Calculated properties

With r²SCAN, we obtain for PtSi2(110) (Pnnm) (12.3 Å film) a surface energy per unit area of 1.4 J/m^2.
With r²SCAN, we obtain for the (11-20) surface of KTlO2 (R-3m) (3.4 Å film) a surface energy per unit area of 0.5 J/m^2.